Crystal	Space group	Case	Functional	Remark	Result
BN	F-43m	Na on B's site, charge -2, no free-carrier scattering	PBEsol (partly with r2SCAN force constants) + T-matrix and Boltzmann transport	the same calculation in r2SCAN missed its lab check on dopants that give free carriers; the defect's scattering is probably a little low	number density of defects degrading the 300 K lattice thermal conductivity by 10% 3.2e+18 cm⁻³; number density of defects degrading the 300 K lattice thermal conductivity by 50% 5.9e+19 cm⁻³
3C-SiC	F-43m	Ir on Si's site, charge +1, no free-carrier scattering	HSE06 (partly with r2SCAN force constants) + T-matrix and Boltzmann transport	the same calculation in r2SCAN missed its lab check on dopants that give free carriers; the defect's scattering is probably a little low; from a small supercell, whose images affect the defect strongly	number density of defects degrading the 300 K lattice thermal conductivity by 10% 1.7e+18 cm⁻³; number density of defects degrading the 300 K lattice thermal conductivity by 50% 3.8e+19 cm⁻³
carbon	Fd-3m	Pt substitutional, defect charge +2, carrier-phonon scattering not included	r2SCAN + T-matrix and Boltzmann transport	this method missed its lab check on dopants that give free carriers	number density of defects degrading the 300 K lattice thermal conductivity by 10% 1.3e+18 cm⁻³; number density of defects degrading the 300 K lattice thermal conductivity by 50% 1.9e+19 cm⁻³
zinc-blende GeSi	F-43m	Mg on Ge's site, ordered model, neutral, 2 unpaired electrons	r2SCAN + T-matrix and Boltzmann transport	this method missed its lab check; leaves out scattering by the defect's spin or reorientation; the change in the bonds probably reaches beyond the atoms calculated; rough, as its electronic state depends on the k-points; the real, disordered material conducts heat much less well; sensitive to a small gap between the defect's levels	number density of defects degrading the 300 K lattice thermal conductivity by 10% 2.7e+18 cm⁻³; number density of defects degrading the 300 K lattice thermal conductivity by 50% 3.8e+19 cm⁻³
elemental silicon-I	-	Te substitutional, defect charge +2, carrier-phonon scattering not included	r2SCAN + T-matrix and Boltzmann transport	this method missed its lab check on dopants that give free carriers	number density of defects degrading the 300 K lattice thermal conductivity by 10% 2.9e+18 cm⁻³; number density of defects degrading the 300 K lattice thermal conductivity by 50% 6.3e+19 cm⁻³
α-Al2O3	R-3c	Cu on Al's site, neutral, 2 unpaired electrons, averaged over directions	HSE06 (partly with r2SCAN force constants) + T-matrix and Boltzmann transport	the same calculation in r2SCAN missed its lab check; leaves out scattering by the defect's spin or reorientation	number density of defects degrading the 300 K lattice thermal conductivity by 10% 9.1e+19 cm⁻³
ZnInGaO4	R3m	Zr on In's site, ordered model, charge +1, no free-carrier scattering, averaged over directions	r2SCAN + T-matrix and Boltzmann transport	this method missed its lab check on dopants that give free carriers; the defect's scattering is probably a little low; the change in the bonds probably reaches beyond the atoms calculated; the real, disordered material conducts heat much less well	number density of defects degrading the 300 K lattice thermal conductivity by 10% 2.4e+20 cm⁻³
bixbyite indium sesquioxide	-	In-site Mo, +3 charge state on the C2 indium site, excluding phonon scattering by free carriers	r2SCAN + T-matrix and Boltzmann transport	this method missed its lab check on dopants that give free carriers; the defect's scattering is probably a little low	number density of defects degrading the 300 K lattice thermal conductivity by 10% 4.3e+19 cm⁻³; number density of defects degrading the 300 K lattice thermal conductivity by 50% 8.4e+20 cm⁻³
alpha-gallia	-	Li interstitial, direction-averaged, defect charge +1, carrier-phonon scattering not included	HSE06 (partly with r2SCAN force constants) + T-matrix and Boltzmann transport	the same calculation in r2SCAN missed its lab check on dopants that give free carriers; the defect's scattering is probably a little low	number density of defects degrading the 300 K lattice thermal conductivity by 10% 1.8e+20 cm⁻³
wurtzite aluminium nitride	-	Al-site Au, defects with charge +1 and 3 unpaired electrons, no phonon scattering by free carriers, mean over crystal directions	HSE06 (partly with r2SCAN force constants) + T-matrix and Boltzmann transport	the same calculation in r2SCAN missed its lab check on dopants that give free carriers; the defect's scattering is probably a little low; leaves out scattering by the defect's spin or reorientation; from a small supercell, whose images affect the defect strongly	number density of defects degrading the 300 K lattice thermal conductivity by 10% 1.9e+18 cm⁻³; number density of defects degrading the 300 K lattice thermal conductivity by 50% 4.2e+19 cm⁻³